Calculated properties

formula	space group	case	method	remark	result
niobium silicide (Nb2Si)	I4/mcm	-	DFT-PBEsol	-	density of electronic states g(E) within roughly 0.4 eV on either side of the Fermi level 0.710 states/eV per atom
Chevrel-phase SrMo6Se8	-	-	optB88-vdW	-	density of electronic states g(E) within roughly 0.4 eV on either side of the Fermi level 0.402 states/eV per atom
AlB2-type CrB2	P6/mmm	Sn substituting for Cr, 1 in 8	DFT (LDA)	-	density of electronic states g(E) within roughly 0.4 eV on either side of the Fermi level 0.674 states/eV per atom; spin polarization near the Fermi level 28.82 %; cell spin magnetic moment 6.137 Bohr magnetons; maximum site-projected spin moment 0.946 Bohr magnetons
Ti4AlC2O	Amm2	-	HSEsol	-	density of electronic states g(E) within roughly 0.4 eV on either side of the Fermi level 0.274 states/eV per atom
Ag2Cu4Al intermetallic	R3m	nickel-on-copper substitution (Ni_Cu) (site 3 of 4), 6.25% Ni doping	SG4	-	density of electronic states g(E) within roughly 0.4 eV on either side of the Fermi level 0.316 states/eV per atom
W2Cr2CN3	P-6m2	molybdenum-on-tungsten substitution (Mo_W), 12.5% Mo doping	BEEF-vdW	-	density of electronic states g(E) within roughly 0.4 eV on either side of the Fermi level 0.586 states/eV per atom
Ti3Pd3Ge2Si	P-62m	-	HSE12s	doubtful: the average over energy may be far from the value at the Fermi level itself, and can even change the other way	density of electronic states g(E) within roughly 0.4 eV on either side of the Fermi level 0.368 states/eV per atom
Ca2MgPt4Sn3	P-4m2	neutral Sn-on-Pt antisite (site 2 of 3), 30-atom cell	DFT (r2SCAN)	-	density of electronic states g(E) within roughly 0.4 eV on either side of the Fermi level 0.433 states/eV per atom
Y6ZnTe3S2	C2/m	-	DFT-PBEsol	-	density of electronic states g(E) within roughly 0.4 eV on either side of the Fermi level 0.453 states/eV per atom
Sc4RuCu2Ga	R-3m	Si substituting for Ga, 1 in 4	DFT (r2SCAN)	-	density of electronic states g(E) within roughly 0.4 eV on either side of the Fermi level 0.562 states/eV per atom
La3CSb	P6_3/mmc	-	r²SCAN+rVV10	-	density of electronic states g(E) within roughly 0.4 eV on either side of the Fermi level 0.780 states/eV per atom
hafnium titanium niobium nitride (HfTi5NbN7)	Imm2	molybdenum-on-titanium substitution (Mo_Ti) (site 5 of 5), 20% Mo doping	r²SCAN+SOC	-	density of electronic states g(E) within roughly 0.4 eV on either side of the Fermi level 0.395 states/eV per atom
GdPd2O4	I41/a	neutral B interstitial, 28-atom cell	DFT-PBEsol	-	density of electronic states g(E) within roughly 0.4 eV on either side of the Fermi level 0.198 states/eV per atom; spin polarization near the Fermi level 2.84 %; cell spin magnetic moment 27.94 Bohr magnetons; maximum site-projected spin moment 6.853 Bohr magnetons
Pt4SSe7	P3m1	antimony-on-platinum substitution (Sb_Pt) (site 4 of 4), 1 in every 12 substituted	optB88-vdW	-	density of electronic states g(E) within roughly 0.4 eV on either side of the Fermi level 0.215 states/eV per atom
Ru3CoAl4 intermetallic	Fmmm	-	DFT (r2SCAN)	-	density of electronic states g(E) within roughly 0.4 eV on either side of the Fermi level 0.631 states/eV per atom
magnesium tin indium sulfide (MgSnIn4S8)	R3m	-	DFT (r2SCAN)	-	density of electronic states g(E) within roughly 0.4 eV on either side of the Fermi level 0.160 states/eV per atom
copper bismuth oxide (Cu2Bi5O12)	C2/m	-	DFT (r2SCAN)	doubtful	density of electronic states g(E) within roughly 0.4 eV on either side of the Fermi level 0.265 states/eV per atom
neptunium sulfide (NpS2)	P4/nmm	-	DFT-PBEsol	-	density of electronic states g(E) within roughly 0.4 eV on either side of the Fermi level 1.881 states/eV per atom; spin polarization near the Fermi level 84.84 %; maximum site-projected spin moment 3.255 Bohr magnetons
ZrPd2 intermetallic	I4/mmm	neutral palladium-on-zirconium antisite (Pd_Zr), 27-atom supercell	hybrid DFT (HSE06)	-	density of electronic states g(E) within roughly 0.4 eV on either side of the Fermi level 0.403 states/eV per atom
vanadium sulfide (V3S4)	P6_3/m	-	HSEsol	-	density of electronic states g(E) within roughly 0.4 eV on either side of the Fermi level 0.256 states/eV per atom
Ba3Ag8Ga3 intermetallic	P-1	lanthanum-on-barium substitution (La_Ba) (17-fold site), 1 in every 6 substituted	MS-PBEl	-	density of electronic states g(E) within roughly 0.4 eV on either side of the Fermi level 0.483 states/eV per atom
L12 Pt3In	Pm-3m	bismuth-on-indium substitution (Bi_In), 1 in every 8 substituted	DFT (LDA)	-	density of electronic states g(E) within roughly 0.4 eV on either side of the Fermi level 0.642 states/eV per atom
Ru2Ni3PtAl6	P4/mmm	Ge substituting for Al (site 1 of 3), 4.17% Ge	hybrid DFT (HSE06)	-	density of electronic states g(E) within roughly 0.4 eV on either side of the Fermi level 0.241 states/eV per atom
Mn2FePdNi8	Amm2	-	DFT-PBEsol	-	density of electronic states g(E) within roughly 0.4 eV on either side of the Fermi level 0.920 states/eV per atom; spin polarization near the Fermi level -5.60 %; maximum site-projected spin moment 3.321 Bohr magnetons
Ta4WC2N3	P3m1	neutral nitrogen-on-carbon antisite (N_C) (next to 6 Ta), 40-atom supercell	DFT-PBEsol	-	density of electronic states g(E) within roughly 0.4 eV on either side of the Fermi level 0.264 states/eV per atom
NbWV2S8	P3m1	-	BEEF-vdW	-	density of electronic states g(E) within roughly 0.4 eV on either side of the Fermi level 0.390 states/eV per atom; spin polarization near the Fermi level -23.34 %; maximum site-projected spin moment 0.889 Bohr magnetons
niobium aluminum antimonide (Nb2AlSb3)	P-4m2	-	OFR2	-	density of electronic states g(E) within roughly 0.4 eV on either side of the Fermi level 0.281 states/eV per atom
Zr5Ni4Al intermetallic	P4/m	scandium-on-zirconium substitution (Sc_Zr) (4-fold site), 1 in every 15 substituted	hybrid DFT (HSE06)	-	density of electronic states g(E) within roughly 0.4 eV on either side of the Fermi level 0.483 states/eV per atom
BaIr intermetallic	R-3m	-	SOGGA11	-	density of electronic states g(E) within roughly 0.4 eV on either side of the Fermi level 1.199 states/eV per atom; maximum site-projected spin moment 0.000 Bohr magnetons
Ca2Ni4InSb3	C222	La substituting for Ca, 1 in 6	r²SCAN+SOC	-	density of electronic states g(E) within roughly 0.4 eV on either side of the Fermi level 0.536 states/eV per atom
titanium tin selenide (Ti2Sn3Se10)	P-1	-	r²SCAN+D3(BJ)	doubtful: this method may have relaxed the cell to another structure than the given one	density of electronic states g(E) within roughly 0.4 eV on either side of the Fermi level 0.211 states/eV per atom
Mo2RuAl5	P4/mmm	neutral Ru vacancy, 32-atom cell	HSE12s	-	density of electronic states g(E) within roughly 0.4 eV on either side of the Fermi level 0.477 states/eV per atom